Simulation summary

SiH$_3$SiH$_2$ adsorbed on Rh(111) with an Cl precoverage of 6.0 nm⁻², cell cross-section 1.01 nm^2 by rev-vdW-DF2 (remark: a bond is so stretched that an adsorbate may be little more than its pieces; an adsorbed state may be short-lived) → minimum adsorbate–surface Si–Rh distance 2.27 angstrom, minimum adsorbate–surface H–Rh distance 1.60 angstrom, maximum Si-H bond length within the adsorbate 1.89 angstrom, Si–Si bond length in the adsorbate 2.88 angstrom
SiClI adsorption on Si-terminated MnP-type RhSi(011), axes ordered b < a < c by rev-vdW-DF2 → minimum adsorbate–surface Si–Rh distance 2.32 angstrom, minimum adsorbate–surface I–Si distance 2.80 angstrom, Cl–Si bond distance in the adsorbate 2.09 angstrom, Si–I bond distance in the adsorbate 2.67 angstrom